InGa2SbBi2 (P3m1), neutral Bi vacancy (next to 3 Ga and 1 In), 24-atom cell / DFT-PBEsol / density of states N(E) averaged over approximately E_F ± 0.4 eV 0.246 states/eV per atom